Computed values

Compound & Symmetry & Case & Method & Remark & Result & experiment \\
\hline
CSi$_7$ & Cm & biaxial ε$_∥$ = +1.5%, (001) plane & PBEsol & - & DOS near E$_F$ (about ±0.2 eV) 0.076 states/eV per atom; strain energy per atom 4.941 meV/atom; direction-averaged in-plane stress σ$_{ip}$ (positive for tension) 2.980 GPa & - \\
wurtzite SiGe & P63mc & - & SevenNet-l3i5 (machine-learned potential) & - & V/N 21.9 Å^3/atom & - \\
tin dioxide & P3$_2$21 & - & MS2 & doubtful: it includes the strain energy of another functional's geometry & ΔH$_f$ -1.46 eV/atom & SnO2 (rutile, P42/mnm): formation enthalpy -138.8 kcal/mol \\
Sn5Ge11 & Pm & +1.6% biaxial strain in the (001) plane & HSE06 & doubtful: the step to a band edge, which was taken from another method's bands, may not hold here & calculated electronic band gap 0.00 eV & - \\
Al$_3$As$_2$P & P3m1 & - & PBE & - & hole effective mass (harmonic mean over directions) 0.276 m_0 & - \\
HgZn5S4Se2 & Cm & - & SCAN & - & hole effective mass (harmonic mean over directions) 0.422 m_0 & - \\
BiSbSTe$_2$ & R3m & - & PBE+D3(BJ) & - & a-axis lattice constant 4.212 angstrom; unit-cell parameter c 28.85 angstrom; theoretical density 6.946 g cm⁻³; avg. NN distance r$_{NN}$ 2.944 angstrom & - \\
BSb & F-43m & - & PBE & - & static relative permittivity 12.1 & - \\
cubic perovskite SrNbO$_3$ & - & - & revPBE & doubtful & DOS near E$_F$ (about ±0.2 eV) 0.235 states/eV per atom & - \\
In$_3$Ga$_2$AlN$_6$ & Cm & - & GFN1-xTB (tight binding) & - & shear modulus (VRH average) 36.61 GPa; polycrystalline Young's modulus (Hill) 96.22 GPa; ν$_H$ 0.314; empirically estimated Vickers hardness 5.528 GPa; longitudinal sound speed in the polycrystalline material 4.935 km/s; transverse sound velocity v$_t$ of the polycrystalline aggregate 2.570 km/s & - \\
hcp indium & - & - & PBE & - & min. optical phonon freq. at Γ (imag. as negative) 30.80 cm⁻¹ & - \\
SnPtS$_4$ & P2/m & - & PBE+D3(BJ) & without LO-TO splitting & highest optical phonon frequency at Γ 332 cm⁻¹ & - \\
YbSi & Cmcm & biaxial ε$_∥$ = +1%, (100) plane & r²SCAN & doubtful & average v$_F$ 4.057 10⁵ m/s & - \\
sodium peroxide & P4$_2$/mmc & - & LDA & - & ΔH$_f$ -0.93 eV/atom & Na2O2 (P-62m): formation enthalpy -504.6 kJ/mol (298 K) \\
TaSbO$_5$ & Amm2 & uniaxial [010] strain of -2.4% & PBE & - & average electron effective mass 0.48 m_0 & - \\
K2TaF4Cl2 & P4/mmm & - & LDA & doubtful & DOS near E$_F$ (about ±0.2 eV) 0.765 states/eV per atom & - \\